Simulation summary

amorphous Ga-Zn oxide (Ga:Zn = 2:1), O atom (bonded to 3 Ga and 1 Zn; 3.51 Å from the defect) at an O vacancy holding two H (charge 0; as two H on metals; the missing O was bonded to 2 Ga and 1 Zn; nearest metals Ga at 1.7 Å, Zn at 1.8 Å, Ga at 2.1 Å, Ga at 3.0 Å and Ga at 3.3 Å) by LAK on r²SCAN geometries (remark: such values missed their lab check; a learned potential made the glass) -> ¹⁷O quadrupole coupling C_Q (eQV_zz/h) 2.44 MHz
amorphous In-Ga-Zn oxide (In:Ga:Zn = 1:4:1), O atom (bonded to 2 In and 2 Zn; 2.97 Å from the defect) at interstitial H (charge -1; as a hydroxyl; nearest metals Ga at 2.4 Å, In at 2.4 Å, Ga at 2.5 Å, Zn at 2.6 Å and Ga at 2.7 Å) by HSE06 on r²SCAN geometries (remark: such values missed their lab check; a learned potential made the glass; metals trap two of the electrons, and in HSE06 such forms are almost never as stable as charge +1) -> ¹⁷O quadrupole coupling C_Q (eQV_zz/h) 2.71 MHz
amorphous In-Ga-Zn-O (In:Ga:Zn = 2:3:1), O atom (bonded to 1 In and 2 Ga at 1.80 to 2.20 Å), defect-free, melt-quenched sample 8 by r²SCAN with semicore states (remark: such values missed their lab check; a learned potential made the glass) -> ¹⁷O quadrupole coupling C_Q (eQV_zz/h) 5.39 MHz
amorphous In-Ga-O with In:Ga = 1:2, O atom (bonded to 2 In and 1 Ga; to 2 In and 2 Ga without the defect; 2.48 Å from the defect) at an O vacancy holding two H (charge +2; as one H on metal and a hydroxyl; the missing O was bonded to 2 Ga; nearest metals Ga at 1.8 Å, Ga at 2.0 Å, Ga at 2.7 Å, In at 3.3 Å and In at 3.5 Å) by LAK on r²SCAN geometries (remark: such values missed their lab check; a learned potential made the glass) -> ¹⁷O quadrupole coupling C_Q (eQV_zz/h) -3.29 MHz